DFT results

RPBE//rev-vdW-DF2 run on reaction Ru(Me-amd)* + O* → Ru* + CH3NC(CH3)(O)NCH3* on Ru(10-15), Me-amd: N,N'-dimethylacetamidinate (remark: the saddle has no imaginary mode on a rigid slab; the saddle is only one stage's, and another may be higher; the barrier may be too low, as DFT didn't follow the whole path; DFT didn't follow the whole path) finished: ETS − EIS, with the reactants adsorbed separately as the initial state = 2.70 eV
optB88-vdW//rev-vdW-DF2 run on MoO2Cl2_ads + BH2_ads → MoO2Cl_ads + BH2Cl_ads over Mo(111) (remark: the same calculation in rev-vdW-DF2 missed its lab check; the saddle has no imaginary mode on a rigid slab; the barrier may be too low, as DFT didn't follow the whole path; the saddle is mainly another motion than the bond's breaking) finished: ETS − EIS, with the reactants adsorbed separately as the initial state = 1.61 eV